Calculated properties

According to HSE06, Al6As2PSb3 (space group Cm, No. 8) (remark: doubtful: it includes the strain energy of another functional's geometry) has an excess enthalpy over a mechanical mixture of R3m Al2AsSb and R3m Al2PSb of -0.653 meV/atom.